At the derived from DFT (r²SCAN) level, RbTlI2Br2 [Pnna] (start: r²SCAN) shows an Eg (r2SCAN starting point of G0W0) of 1.94 eV.
According to derived from DFT (r²SCAN), nitratine (NaNO3) [R-3c] has an Eg (r2SCAN starting point of G0W0) of 3.65 eV.
According to DFT (r²SCAN), bunsenite (NiO) (start: r²SCAN) has an Eg (r2SCAN starting point of G0W0) of 2.32 eV.
According to DFT (r²SCAN), Ni3O4 [Cmmm] (start: r²SCAN) has an Eg (r2SCAN starting point of G0W0) of 0.72 eV.
At the derived from DFT (r²SCAN) level, In(NO3)3 [R-3c] (start: r²SCAN) shows an Eg (r2SCAN starting point of G0W0) of 3.84 eV.
According to derived from DFT (r²SCAN), Mg3Al3N5 [R3m] has an Eg (r2SCAN starting point of G0W0) of 2.13 eV.
At the derived from DFT (r²SCAN) level, AlTaO4 [Pbcn] shows an Eg (r2SCAN starting point of G0W0) of 3.90 eV.
At the derived from DFT (r²SCAN) level, K3SrV3O3H9F23 [P3] (start: r²SCAN) shows an Eg (r2SCAN starting point of G0W0) of 3.53 eV.
At the DFT (r²SCAN) level, Ni2Sn3O8 [R-3m] (start: r²SCAN) shows an Eg (r2SCAN starting point of G0W0) of 2.59 eV.
At the derived from DFT (r²SCAN) level, Ba2V3(PF6)F18 [R32] (start: r²SCAN) shows an Eg (r2SCAN starting point of G0W0) of 3.47 eV.
According to DFT (r²SCAN), MgOs2O6 [P42/mnm] (start: r²SCAN) has an Eg (r2SCAN starting point of G0W0) of 0.42 eV.
At the derived from DFT (r²SCAN) level, Sc3In3N2O2F20 [P1] (start: r²SCAN) shows an Eg (r2SCAN starting point of G0W0) of 3.92 eV.